- orthorhombic CoSn$_{4}$ [Ccce, No. 68]: HSE06 density of states within about 0.2 eV of the Fermi level 0.256 states/eV per atom
- orthorhombic Nb₃WCN₂ [Imm2]: WC density of states within about 0.2 eV of the Fermi level 0.365 states/eV per atom
- B2 CoFe [Pm-3m]: HSE12s density of states within about 0.2 eV of the Fermi level 0.118 states/eV per atom, spin polarisation near the Fermi level 98.06 %, largest spin moment on one atom 3.451 μB [observed: ordered moment = 2.9 μB (for Fe, ordered alloy, neutron diffraction and magnetometer)]
- tetragonal Y$_{2}$ZrO$_{2}$ [I4/mmm, No. 139]: HSE06 density of states within about 0.2 eV of the Fermi level 0.608 states/eV per atom